First-principles data

* Al1 Ga1 S3 (R3c, rhombohedral), neutral antisite sulfur on the aluminum sublattice, 40 atoms per supercell: r2SCAN+D3(BJ)-ATM net spin moment of the cell 1 μB, largest spin moment on one atom 0.231 μB